{"compound": "Ag1 Pd5 Si1", "space_group": "P4/mmm", "system": "Ag-site Pb (Pb_Ag), on 1 of 4 sublattice sites", "method": "rev-vdW-DF2", "remark": "doubtful: it includes the strain energy of another functional's geometry", "substitution energy [eV]": -0.56}
{"compound": "Cu1 Ni1 Si1 Sr1", "space_group": "P-6m2", "system": "Cu-site Au (Au_Cu), on 1 of 8 sublattice sites", "method": "DFT (r2SCAN)", "density of states within about 0.4 eV of the Fermi level [states/eV per atom]": 0.461}
{"compound": "(11-20) Al1 Ge2 Mg1 Y1 surface", "space_group": "P3m1", "system": "6.4 Å thick layer", "method": "MVS", "ionization potential [eV]": 4.46}
{"compound": "Au12 Ge1", "space_group": "Im-3", "system": "Au-site Cu (Cu_Au), x_Cu = 8.33%", "method": "DFT (r2SCAN)", "lattice constant a [Å]": 7.690, "mean distance from the doped site to its 11 nearest neighbours [Å]": 2.820, "change in volume per atom [%]": -2.227}
{"compound": "Ca2Pd6As3", "space_group": "P-62m", "system": "(10-10) surface, 12.6 Å film", "method": "rev-vdW-DF2", "remark": "doubtful: it includes the strain energy of another functional's geometry", "surface energy [J/m²]": 1.04}
{"compound": "ScAgSe2", "space_group": "R3m", "system": "Te substituting for Se (6-fold site), 1 in 14", "method": "DD-RSH-CAM", "calculated widest gap near the Fermi level [eV]": 1.996, "calculated gap between filled and empty levels [eV]": 1.996}
{"compound": "La3 N6 Ta2", "system": "film with its surfaces parallel to the (101) planes, thickness ≈ 12 Å, Sb substituted for the outermost Ta", "method": "hybrid DFT (HSE06)", "work function [eV]": 3.89}
{"compound": "S6 Se2 Ta3 W1", "space_group": "Imm2", "system": "Se-site Te (Te_Se), on 1 of 4 sublattice sites", "method": "rVV10", "density of states within about 0.4 eV of the Fermi level [states/eV per atom]": 0.534}